Simulation summary

[r2SCAN] tetragonal AgCd2GaSe4 in I-42m: lattice constant a = 6.082 Å, cell length c = 11.62 Å, crystallographic density D_x = 5.551 g/cc, mean nearest-neighbour distance = 2.509 Å; vs experiment: AgCd2GaSe4 (orthorhombic wurtzite superstructure): density 5.763 g/cm³ (calculated from lattice parameters)